At the HSE12s+SOC level, TaRuRhGe(100) surface (space group I4̄m2) (6.0-Å-thick slab) shows a density of states N(E) averaged over approximately E_F ± 0.2 eV of 0.562 states/eV per atom.

At the DFT (PBEsol) level, As substituting for N (site 6 of 7) in Hf2Ti2Cr3N7 (space group R3m) (14.3% As) shows a density of states N(E) averaged over approximately E_F ± 0.4 eV of 0.428 states/eV per atom, a spin polarization ratio near the Fermi energy of -11.10 %, a net μ_spin per cell of 4.861 μB and a highest spin magnetic moment among all atomic sites of 2.115 μB.

According to PBEsol+DMFT, SrNiSiN(100) surface (space group P4/nmm) (3.7-Å-thick slab) has a maximum dynamically screened moment of a d shell in the paramagnetic state of 0.000 μB, a largest unscreened (instantaneous) d-shell local moment of 0.620 μB and a quasi-particle mass in units of the bare band mass of 1.004.

According to hybrid DFT (HSE06), the (0001) surface of Mg3Au2Ag2 (space group R-3m) (20.1 Å film) (remark: doubtful: it includes the strain energy of another functional's geometry) has a specific surface energy of 0.9 J/m².

According to DFT (PBEsol), Mo₂RhCo₅ (space group Amm2) (remark: doubtful: the average over energy may be far from the value at the Fermi level itself, and can even change the other way) has a density of states N(E) averaged over approximately E_F ± 0.4 eV of 0.890 states/eV per atom and a spin polarization ratio near the Fermi energy of -1.05 %.

According to DFT (r2SCAN), Au₂AgTe₄ (space group C2/c) has a density of states N(E) averaged over approximately E_F ± 0.4 eV of 0.388 states/eV per atom.

At the DFT (r2SCAN) level, SrLaTi2O6 (space group Pmn21) shows a length of lattice vector a of 7.836 angstrom, a lattice constant b of 5.544 angstrom and a lattice constant c of 5.550 angstrom.

According to DFT (r2SCAN), W incorporated on the Co sublattice in VCo₃ (space group Pm3̄m) (1 out of 24) has an energy of substitution of 1.0 eV.

At the DFT (r2SCAN) level, La₂AgAs(110) surface (space group Cmcm) (8.0-Å-thick slab) shows a work function φ of 2.7 eV.

At the DFT (PBEsol) level, the (100) surface of TiNb2Ga2 (space group P4/mbm) (13.6 Å film) shows a calculated energy gap of 0.0 eV.

At the hybrid DFT (HSE06) level, the (001) surface of Sc6Rh5Ge (space group Immm) (6.8 Å film) (remark: doubtful) shows a density of states N(E) averaged over approximately E_F ± 0.2 eV of 0.322 states/eV per atom.

According to hybrid DFT (HSE06), CuFe₂S₃(010) surface (space group Pnma) (14.4-Å-thick slab) has a density of states N(E) averaged over approximately E_F ± 0.2 eV of 0.198 states/eV per atom.